ωB97M(2)//PBE0-D3(BJ) gives the gas-phase reaction GeHF3 → GeF3 + H a bond dissociation enthalpy at 298 K of 359.7 kJ/mol.

r²SCAN ΔSCF predicts that the gallium-fluorine pair (Ga$_\text{Al}$–F$_\text{O}$) in α-alumina (charge -1, atom: Al with 5 O at 1.81 to 1.99 Å and 1 F at 1.90 Å, 1.9 Å from the defect) (remark: such values missed their lab check, which had only other elements) has an Al 2p core-electron binding energy shift (ΔCEBE) relative to the pristine lattice of 0.10 eV, an initial-state component of the aluminum 2p XPS chemical shift, referenced to the defect-free host of 0.11 eV and a core-hole screening component of the aluminum 2p XPS chemical shift vs. the defect-free crystal of -0.01 eV.

r²SCAN gives oxygen interstitial (O_i) in a-In-Ga-Zn-O with In:Ga:Zn = 3:2:1 (at a site where it rests at charge 0 as a peroxide ion, with O bonded to In at 2.15 Å, Zn at 2.17 Å, In at 2.55 Å, and O bonded to Ga at 1.88 Å, Zn at 2.19 Å, Fermi level at the conduction band minimum, against ½O2) (remark: a learned potential made the glass; not checked against measurements, and a related check on crystals missed; a single hole may be bound too weakly; one site in one model) a formation energy in charge state -1 of 0.19 eV.

RPBE//rev-vdW-DF2 gives the elementary step CH$_3$N(CH)NH$_2$* + * → CH$_3$NCH* + NH$_2$* on Co(0001) (remark: not checked against measurements) a reaction energy relative to isolated adsorbed species, without coadsorbate interactions of -1.59 eV.

r²SCAN+rVV10 on r²SCAN geometries predicts that one impact of a neutral 50 eV Ar atom on Si(100)-(2×1), with one Cl on each dimer atom (incident along the normal, on a line that passes 0.51 Å from Cl 1.9 Å above the top and 0.27 Å from Si at the top, slab at 0 K, at the moment of the greatest force on the projectile) (remark: not checked against measurements; one trajectory, not a mean) has a potential energy U, with U = 0 for the slab at rest and the projectile infinitely far away of 22.71 eV.

r²SCAN+rVV10 gives the reaction [C5H9O2]* + HfCp(NMe2)3 → NMe2* + [C5H9O2]Hf(C5H5)(NMe2)2* (HfCp(NMe2)3 = (cyclopentadienyl)tris(dimethylamido)hafnium) at a full inhibitor layer of pivalic acid (bound by tBuCOOH → C5H9O2* + ½ H2; 3.4 per nm²) on bare Cu(111) surface (simulation cell cross-section 1.48 nm²) (remark: a surface atom is drawn up, over an unknown barrier; an unconfirmed saddle) a partial charge of the reacting Cu atom at the transition state from Bader analysis of 0.40 e, a partial charge of the reacting O atom at the transition state from Bader analysis of -1.29 e, a partial charge of the reacting Hf atom at the transition state from Bader analysis of 2.44 e and a partial charge of the reacting N atom at the transition state from Bader analysis of -1.22 e.

rev-vdW-DF2 predicts that the reaction star-C4* → CCC* + C* on Al/Co-terminated CoAl(110) (star-C4: three bare carbon atoms around a fourth) (remark: this method missed its lab check; the program warned about an electronic state) has an E$_{TS}$ − E$_{IS}$, with the adsorbed reactant as initial state of 0.59 eV.

rev-vdW-DF2//r²SCAN+rVV10 predicts that the reaction SiH2* → SiH* + H* (decomposition of an adsorbed fragment; the group's H moves to a surface Si atom that is bonded to its site) bridging neighbouring atoms of two dimers in one row (Si and Si) on otherwise pristine Si(001)-2×1 surface except for one C atom located just underneath the site (periodic surface cell, 2.36 nm²) (remark: not checked against measurements; a state with two lone dangling bonds may have a lower, spin-polarized form) has a Δ$_r$E of -0.32 eV.

transition-state theory on r²SCAN+rVV10 (no better than guessing on published processes) predicts that the initial uptake of bis(cyclopentadienyl)dimethylhafnium after the inhibitor (dimethylamino)trimethylsilane (100 Pa; a layer with a one-molecule gap in each cell wherever it stays) on bare Cu(111) surface relative to amorphous HfO$_2$ with 6.7 OH nm⁻² (precursor partial pressure 10 Pa) (remark: this method missed its lab check on sticking probabilities; first steps on ideal surfaces, not a film's selectivity; one patch of a glass that a learned potential made; the limits are for a further step that takes 1 s or no time; this approach missed its lab check on selectivity; uptake on Cu(111) may be too high; uptake on HfO2 is rough) has a lower limit of log10 of the uptake-rate ratio Cu(111)/HfO$_2$ at 150 °C of 1.6, a lower limit of log10 of the uptake-rate ratio Cu(111)/HfO$_2$ at 250 °C of 0.2, an orders of magnitude by which uptake on Cu(111) is faster than on HfO$_2$ at 150 °C, upper limit of 6.3 and an orders of magnitude by which uptake on Cu(111) is faster than on HfO$_2$ at 250 °C, upper limit of 5.3.

r²SCAN-D4//ωB97X-D3(BJ) gives the gas-phase dissociative electron attachment e⁻ + ZrF4(NMe3) → ZrF3(NMe3) + F⁻ (remark: not checked against measurements) a thermochemical threshold at 0 K of 3.46 eV.

ωB97M-V//ωB97X-D3(BJ) gives the gas-phase dipolar dissociation e⁻ + Ru(NH$_3$) → NH$_3$⁺ + Ru⁻ + e⁻ (remark: not checked against measurements; a ground state's spin is unsure; an atom's spin-orbit lowering may be too small) a thermochemical threshold at 0 K of 9.58 eV.

rev-vdW-DF2 predicts that the elementary step SiCl$_3$CH$_3$* + * → CH$_3$* + SiCl$_3$* on Ir(111) (remark: this method missed its lab check; only an estimate, as no saddle converged) has an E$_{TS}$ − E$_{IS}$, with the adsorbed reactant as initial state of 0.58 eV and an E$_{TS}$ relative to the gas-phase reactant of 0.07 eV.

r²SCAN on r²SCAN+rVV10 geometries gives a C atom (in C6H6, which has no bond to the surface; bonded to H and 2 C; one of 6 alike) of reacted (benzene)(1,3-cyclohexadiene)ruthenium (split into C6H8Ru (on Mo and O) and C6H6 (with no bond to the surface)) on (110) surface of molybdenum with a 2×1 superstructure of oxygen in threefold hollows at half-monolayer coverage (at a coverage of 0.89/nm²) (remark: other products may be lower) a C Bader charge (ground state) of -0.04 e and a range (max − min) of C 1s shifts over like atoms in the initial-state approximation of 0.06 eV.

rev-vdW-DF2 gives rock salt titanium carbide (Fm$\bar{3}$m) a phonon cutoff frequency ν$_{max}$, excluding LO–TO splitting of 732 cm⁻¹, a zero-point energy of 0.083 eV atom⁻¹ and a phonon entropy at 298 K per mole of formula units of 24.8 J/(mol K).

r²SCAN gives Si substituting for In at the (110) antiphase boundary in indium arsenide (F$\bar{4}$3m) (with an in-plane translation away from the ideal structure, q = +1) (remark: not checked against measurements; the reference site may not be converged) a ΔE$_{seg}$ (site adjacent to the fault plane, nearest position, negative = segregation favored) of -0.201 eV.

LDA predicts that ZrO$_2$:Y (6.25 cat%) in the monoclinic P21/c phase with compensating V_O on 1.56% of sites (polar-phase (111) in-plane lattice, ε$_∥$ = +3%, this phase in its lowest-energy epitaxial orientation, single quasirandom Zr$_{30}$Y$_2$O$_{63}$ supercell) (remark: not checked against measurements) has a one third of the trace of the static dielectric tensor at fixed strain of 20.5, a static κ normal to the film at fixed strain, with the long axis about 55° and the 2-fold axis about 55° off the film normal and the normal in the obtuse angle of 20.4, a mean electronic dielectric constant of 5.32, a smallest eigenvalue of the static ε$_r$ tensor at zero strain change of 17.3, an intermediate principal low-frequency dielectric constant at constant strain, ionic plus electronic of 21.6 and a largest principal static dielectric constant at fixed strain of 22.6.

ωB97X-D3(BJ) predicts that the gas-phase oxidative addition Ir(CH2CHCH2)(CO)2 + HCl → IrH(CH2CHCH2)Cl(CO)2 (remark: the path may end in a higher isomer of the product) has a change in entropy from reactants to products at 298 K and 1 bar of -154.6 J/(mol K) and a ΔZPE_rxn of 13.2 kJ/mol.

PBEsol + defect scattering theory predicts that substitutional magnesium on the aluminum site in Ru$_2$Al$_3$ (I4/mmm) (Al site, Wyckoff 4e) (remark: not checked against measurements) has a Tr(Δρ$_0$)/(3c) (c → 0) of 4.05 μΩ cm per at.%.

ωB97M-V//ωB97X-D3(BJ) gives the reactant complex of the gas-phase abstraction AlCl3 + H → AlCl2 + HCl (doublet) (remark: not checked against measurements) a relative enthalpy at 298 K (vs. separated reactants) of -4.1 kJ/mol.

DD-r²SCAN predicts that the hydrogen-hydrogen pair (H$_\text{i}$–H$_\text{i}$) in beta-gallium oxide (lowest formation energy configuration for each q) (remark: not checked against measurements) has a lowest eigenvalue of the elastic dipole tensor in charge state 0 (positive for lattice expansion) of 5.9 eV, an intermediate eigenvalue of the elastic dipole tensor in charge state 0 (positive for lattice expansion) of 7.2 eV and an elastic dipole tensor, max. principal value (q = 0, > 0 for expansion) of 10.5 eV.

RPBE predicts that an undercoordinated Si atom with a dangling bond and bonds to one Ge and two Si near the interface of nitrogen-incorporated SiO$_2$ on Si$_{0.75}$Ge$_{0.25}$(110) constrained in plane to the Si lattice (0.6 Å into the Si0.75Ge0.25 from interface 1, total charge 0, reaction: Si• + H2 → Si-H + H) (remark: one path at one site in one model; the released atom ends up bonded, not free; the same calculation in HSE06 missed its lab check) has a formation energy of the initial state from the neutral dangling bond and gas-phase H$_2$ of 0.54 eV, a transition-state energy relative to the isolated neutral dangling bond and gas-phase H$_2$ of 1.54 eV, a final-state energy, E$_{FS}$, with the bare neutral dangling bond and H$_2$ in the gas phase as the energy zero of 0.83 eV and a reaction energy from isolated reactants to isolated products of 1.32 eV.

r²SCAN gives an O atom (bonded to 2 In and 2 Ga; 2.86 Å from the defect) (the lower in coupling of 2 such) at an O vacancy holding one H (charge -1; as H on metal; the missing O was bonded to 3 In and 1 Zn; nearest metals Zn at 1.5 Å, Zn at 1.7 Å, Zn at 1.8 Å, Zn at 2.4 Å and Zn at 3.2 Å) in non-crystalline InGaZnO$_4$ (remark: such values missed their lab check; a learned potential made the glass; metals trap two of the electrons, and in HSE06 such forms are almost never as stable as charge +1; includes a lasting rearrangement of the glass) a ¹⁷O quadrupolar coupling constant C_Q of -3.08 MHz and a η (EFG) of 0.84.

r²SCAN with a full core hole gives an O atom (neighbours Zn at 1.96 Å (which has 4 O), In at 2.12 Å (5 O), In at 2.13 Å (5 O), In at 2.23 Å (5 O); 3.53 Å from the defect) at an O vacancy (charge +2; the missing O was bonded to 4 In; nearest metals In at 1.8 Å, In at 2.3 Å, In at 2.7 Å, In at 2.7 Å and In at 3.4 Å) in amorphous oxide of In and Zn in the atomic ratio 1:1 (smeared by 1 eV, energy axis anchored to the peak position measured for ZnO) (remark: such values missed their lab check; a learned potential made the glass; the structure isn't a minimum in HSE06; includes a lasting rearrangement of the glass) a photon energy at which the O K-edge absorption cross section first reaches 0.25 Mb of 531.94 eV, an O K-edge XAS centroid (528–548 eV) of 538.48 eV, an O K-edge XAS peak position (1st of 2 peaks) of 533.5 eV and an absorption peak position E$_{peak}$ at the O K edge (peak 2 of 2) of 537.9 eV.

LAK on r²SCAN geometries predicts that an O atom (bonded to 3 Ga; 3.30 Å from the defect) at interstitial H (charge -1; as H on metal; nearest metals Ga at 1.8 Å, In at 1.9 Å, In at 2.7 Å, Ga at 2.9 Å and Ga at 3.4 Å) in amorphous oxide of In and Ga in the atomic ratio 1:2 (remark: such values missed their lab check; a learned potential made the glass; usually not the lowest form at this charge) has a ¹⁷O quadrupolar coupling constant C_Q of 6.06 MHz.